hexagonal BaGa6Ni4 (No. 187)
functional: r²SCAN
lattice parameter a: 7.043 angstrom
c: 4.008 angstrom

trigonal CHfSZr (No. 164), bromine substitutional on sulfur (Br_S), 1 of 8 replaced
functional: r²SCAN
lattice parameter a: 3.410 angstrom
c: 12.20 angstrom
average of the 6 shortest interatomic distances from the doping site: 2.778 angstrom
relative change in volume per atom: 1.175 %

La2Fe2Al2C (C2/m), Lu substituting for La, 1 in 8
functional: r²SCAN
lattice parameter a: 11.18 angstrom
unit-cell edge length b: 4.156 angstrom
c: 7.398 angstrom
average of the 2 shortest interatomic distances from the doping site: 2.583 angstrom
relative change in volume per atom: -2.378 %

zinc-blende InP (F-43m)
functional: HSE
lattice parameter a: 5.902 angstrom
density: 4.711 g/cc
average nearest-neighbor distance: 2.556 angstrom
minimum nearest-neighbour distance: 2.556 angstrom
lab value: a = 5.86 Å (single crystal, 300 K), density = 4.78 g/cm³ (single crystal, 298 K)